When a surface Ni atom (bonded to 4 Si, and to Cl of the adsorbate; 0.1 Å above the adsorbate-free surface's top heavy atom) beside intact adsorbed Si2Cl6 on bare Pnma-NiSi(010) (shortest cell edge along b) (coverage 0.89 per nm²) is calculated with RPBE ΔSCF on r2SCAN+rVV10 geometries (remark: its lab check passed, but had no case like this; the thin slab distorts; the surface is metastable, as it has a lower form; at best metastable, as a reacted form is lower), the binding energy offset of the nickel 2p3/2 photoemission peak from the substrate's own peak is -0.85 eV.